DFT results

r2SCAN meta-GGA predicts that La3Rh2Ge3 (Cmcm) has a second-order elastic constant C44 of 27.1 GPa, a second-order elastic constant C55 of 22.2 GPa and a second-order elastic constant C66 of 12.1 GPa.
r2SCAN meta-GGA predicts that RhZr2 (Pnma, orthorhombic) has an occupation n_4d per Zr atom of 3.0, a normalized first moment of the occupied Zr 4d projected density of states about E_F of -2.10 eV, an occupation n_4d per Rh atom of 8.2 and a normalized first moment of the occupied Rh 4d projected density of states about E_F of -3.22 eV.
r2SCAN shifted to the HSE06 gap predicts that Y5O10Se2Cl3 (C2/m, monoclinic) has a n(589 nm) at 26° from c of 1.86, a RI at 589 nm (along b) of 1.92 and a refractive index at 589 nm in a direction 27° from the a axis of 1.97.
r2SCAN meta-GGA gives Zn2Au5Sr4 (P2/m, monoclinic) a ⟨V_Bader⟩(Sr) of 19.6 Å^3, a ⟨V_Bader⟩(Au) of 32.7 Å^3 and a ⟨V_Bader⟩(Zn) of 22.9 Å^3.
r2SCAN meta-GGA gives Er2CdGe2 (P4/mbm) an average interband ε₂ between 800 and 2500 nm of 20.
r2SCAN meta-GGA gives AuNiY (C2/m, monoclinic) a volume-specific absorption cross-section σ_abs/V of a small sphere in H₂O (400–700 nm) of 17 μm²/μm³ and a volume-specific absorption cross-section σ_abs/V of a small sphere in H₂O (700–1350 nm) of 5.0 μm²/μm³.
r2SCAN meta-GGA predicts that Sn5Sr4Si2 (P2/m, monoclinic) has a volume-specific absorption cross-section σ_abs/V of a small sphere in H₂O (400–700 nm) of 14 μm²/μm³ and a volume-specific absorption cross-section σ_abs/V of a small sphere in H₂O (700–1350 nm) of 8.5 μm²/μm³.
r2SCAN meta-GGA predicts that CuPt4NiFe2 (P4mm, tetragonal) has a plasma energy of 6.30 eV, an RMS Fermi velocity of 5.67 ×10⁵ m/s, a ρ_0 × λ of 8.60 ×10⁻¹⁶ Ω m², a smallest intraband plasma frequency of 5.24 eV, a maximum plasma frequency of 6.77 eV and a product of bulk resistivity and mean free path (ρ_0λ) along the optimal axis of 6.79 ×10⁻¹⁶ Ω m².